DFT results

α-cristobalite SiO$_{2}$(101) surface with 4.9 single silanol groups per nm², band of the bend of OH bonded to Hf and Si (one mode per cell) at the reacting site after the step Hf-O-H* + SiH3(NiPr2) → Hf-O-SiH3* + HNiPr2 (earlier: HfCl4 binds at O-H and loses Cl as HCl, then H2O replaces the grafted group's Cl with OH, releasing HCl (three times)), cell area 1.6 nm² by r2SCAN+rVV10 (remark: not checked against measurements; the product may have lower forms) -> infrared intensity (per cell, field normal to the surface) 1.4 km/mol